According to r2SCAN+U, SrCo2V2O8 (space group I41cd) has a shear modulus of 45 GPa and an E of 117 GPa.

At the PBEsol level, YCo2GaC (space group Cmcm, orthorhombic) shows a shear modulus of 73 GPa and an E of 190 GPa.

According to r2SCAN, Cs2V5O13 (space group I4mm, tetragonal) has a shear modulus of 17 GPa and an E of 39 GPa.

At the r2SCAN level, Ti5SnSb2 (space group I4/mcm, tetragonal) shows a shear modulus of 57 GPa and an E of 148 GPa.

At the r2SCAN level, Mn2ZnN (space group Cmcm) shows a shear modulus of 87 GPa and an E of 203 GPa.

At the r2SCAN+rVV10 level, Ba2SrSeO6 (space group Fm-3m, cubic) shows a shear modulus of 63 GPa and an E of 162 GPa.

At the r2SCAN level, Al2CS (space group I-42d, tetragonal) shows a shear modulus of 74.6 GPa and an E of 186 GPa.

At the r2SCAN level, FeCo5Ge3 (space group P63/mcm, hexagonal) shows a shear modulus of 58 GPa and an E of 157 GPa.

At the r2SCAN+U level, SnVO(PO4) (space group P-1, triclinic) shows a shear modulus of 45 GPa and an E of 113 GPa.

At the r2SCAN level, rock salt PaN shows a shear modulus of 101 GPa and an E of 265 GPa.

At the r2SCAN+U level, Gd3CuO6 (space group R-3, rhombohedral) shows a shear modulus of 47 GPa and an E of 125 GPa.

At the r2SCAN+rVV10 level, K2NaInSb2 (space group Cmce, orthorhombic) shows a shear modulus of 13 GPa and an E of 34 GPa.